{"compound": "La2Ni4SnSb3", "space_group": "P-4m2, #115", "method": "DFT-r2SCAN", "real relative permittivity (n² − k²) at 633 nm": 1.4, "imaginary part of the dielectric function at 633 nm": 15}